Calculated properties

hydroxylated α-Al2O3(0001), with 15.3 bridging OH per nm², reaction O-H* + Cu(hfac)(vtms) → O-Cu(vtms)* + Hhfac (first ligand exchange; vtms = vinyltrimethylsilane), 1.37 nm² cell by RPBE//r²SCAN+rVV10 (remark: r2SCAN+rVV10 missed its lab check on barriers; a higher saddle may lie on the way; no saddle was found) => activation barrier (from the adsorbed state) 0.56 eV, overall barrier (largest rise from any state to a later one, desorption included) 1.95 eV
acetic acid adsorbed on α-cristobalite SiO2(101) with 4.9 Cl per nm², coverage 0.61 per nm², intact by RPBE-D3//r²SCAN+rVV10 (remark: not checked against measurements) => adsorption energy (negative if bound) -0.29 eV
the transition state for diffusion of S into the Si-terminated CoSi2(111) surface, 2.0 S atoms/nm², between its most stable site up to 2.58 Å deep and that 2.58 to 5.16 Å deep by rev-vdW-DF2 (remark: the saddle leads to a state with a displaced host atom) => vibrational frequency of S in the fixed host (lower of two modes across the path) 227 cm⁻¹, vibrational frequency of S in the fixed host (higher of two modes across the path) 356 cm⁻¹
low-density a-InGaZnO₄ (ρ = 5.24 g/cm³), O atom (neighbours Ga at 1.88 Å (which has 4 O), In at 2.10 Å (6 O), Zn at 2.22 Å (5 O), In at 2.36 Å (5 O); 2.82 Å from the defect) at an O vacancy (charge +2; the missing O was bonded to 1 In, 1 Ga and 2 Zn; nearest metals In at 2.3 Å, Zn at 2.4 Å, Zn at 2.5 Å, Ga at 2.8 Å and Zn at 3.4 Å), convolved with a 1 eV broadening function, energies calibrated on the observed peak of ZnO by r²SCAN with a full core hole (remark: such values missed their lab check; a learned potential made the glass) => onset of the O K-edge absorption (where the cross-section reaches 0.25 Mb) 531.36 eV, centroid of the O K-edge absorption (over 528 to 548 eV) 538.63 eV, peak energy of the O K-edge absorption (1st of 3 peaks) 533.4 eV, peak energy of the O K-edge absorption (2nd of 3 peaks) 540.2 eV, peak energy of the O K-edge absorption (3rd of 3 peaks) 545.6 eV
Ga-Zn-O in the amorphous phase (Ga:Zn at. ratio 5:1), Ga atom (bonded to 5 O; to 4 O without the defect; 3.43 Å from the defect) at interstitial H (charge -1; as a hydroxyl; nearest metals Ga at 2.4 Å, Ga at 2.5 Å, Ga at 2.8 Å, Ga at 3.0 Å and Ga at 3.2 Å) by LAK on r²SCAN geometries (remark: such values missed their lab check; a learned potential made the glass; metals trap two of the electrons; includes a lasting rearrangement of the glass) => quadrupole coupling C_Q of ⁷¹Ga 25.8 MHz
AlN (No. 186), substitutional V on the Al site at a pure-edge threading dislocation (b = a), Burgers vector 1/3⟨11-20⟩, line along [0001], glide plane (1-100), core structure: 4 ring, one defect per 10.0 Å of line by dielectric-dependent r²SCAN hybrid on r²SCAN geometries (remark: the same calculation in r2SCAN missed its lab check in Si; the clean core has a lower form, which was corrected for) => binding energy to the dislocation (positive if they attract, charge 0) 1.53 eV
ordered Mg₀.₇₅Cd₀.₂₅Te (No. 215), ruthenium atom occupying a magnesium lattice site, chemically ordered alloy by HSE06 (remark: spin-orbit coupling matters here, and is left out; less sure for a partly filled d or f shell; the host's gap may be too narrow) => transition level above valence band (+2/+1) 0.31 eV, transition level below conduction band (+2/+1) 2.44 eV, transition level above valence band (+1/0) 0.69 eV, transition level below conduction band (+1/0) 2.06 eV, transition level above valence band (0/-1) 1.72 eV, transition level below conduction band (0/-1) 1.04 eV
beta-Ga₂O₃, niobium atom occupying a gallium lattice site, charge +1, spin 1/2, on the Ga site with 6 O at a mean 2.00 Å, about Cs symmetry, nucleus: Nb with 6 O at 1.97 to 2.14 Å, part of the defect and with the most spin by PBEsol on HSE06 geometries (remark: not checked against measurements) => quadrupole coupling eQVzz/h of ⁹³Nb 45.4 MHz
anatase TiO2 with 1 B for Ti and 1 F for O in 16 formula units, lowest arrangement found, stress-free, space group P1, the ideal anatase cell's axes a ≤ b, single domain at 0 K and fixed strain by LDA (remark: the same calculation in r2SCAN+rVV10 missed its lab check; the cell is polar, so this may be a frozen ferroelectric's response) => mean static permittivity 39.4, static permittivity along a 48.7, static permittivity along b 44.0, static permittivity along c 25.4
InN:Sn (P6_3mc, N_Sn = 4.5×10²⁰ cm⁻³, substitutional on 1.39% of the In sublattice), periodically repeated neutral impurity with 3m point symmetry, at the pure host's r2SCAN lattice constants by r2SCAN (remark: not checked against measurements) => mean nearest-neighbor distance of Sn 2.090 Å, shortest nearest-neighbor distance of Sn 2.088 Å, longest nearest-neighbor distance of Sn 2.094 Å, displacement of Sn from the lattice site 0.00 Å, mean nearest-neighbor distance of the replaced atom in the undoped host 2.163 Å
HCl adsorbed on Si-terminated tetragonal WSi2(112) precovered with 8.0 Cl per nm², 1.24 nm² cell by r²SCAN+rVV10//rev-vdW-DF2 (remark: the same calculation in rev-vdW-DF2 missed its lab check on clean surfaces; the surface itself rearranges; the layer rearranges into a lower form than its reference; the layer has a lower arrangement that the search missed; may include a further rebuilding of the surface) => adsorption energy (negative if bound) -0.24 eV, change in adsorption energy from the clean surface (positive if weaker) 0.05 eV
Br-transfer step from adsorbed BBr₃ to the Mo(111) surface, BBr₃* → BBr₂* + Br* by harmonic transition-state theory on r²SCAN+rVV10//rev-vdW-DF2 (remark: the same calculation in rev-vdW-DF2 missed its lab check on barriers) => log10 of the backward rate constant in s⁻¹ (300 °C, per site at unit coverages) 4.6
migration of B interstitials along the (011) twin boundary in NiSi with the MnP structure by RPBE (remark: not checked against measurements) => segregation energy from the same defect in bulk NiSi (negative if bound) -0.46 eV
(La, V) co-doped monoclinic HfO₂ (P21/c) with 3.12% La and 3.12% V on the cation sites, 0 GPa, Hf₃₀LaVO₆₄ quasirandom supercell, single configuration by r2SCAN (remark: not checked against measurements) => theoretical band gap (counting any defect levels) 1.91 eV
gaseous TaO2I, name: iododioxotantalum by binary-encounter-Bethe (BEB) theory on G0W0 levels//ωB97X-D3(BJ) (remark: not checked against measurements) => peak total electron-impact ionization cross section 12.9 Å², electron energy at the peak of the ionization cross section 72 eV
one additional C atom incorporated in an amorphous Ir₄₅Ta₅₅ matrix, in one cell, at the highest saddle of the easiest endless path, with nearby atoms Ir 1.99, Ta 2.06, Ta 2.12 Å away by r2SCAN (remark: a learned potential made the glass) => Bader charge of C -1.13 e, rough partial volume of C 7.0 Å³, largest displacement of a host atom (one of Ir) 0.42 Å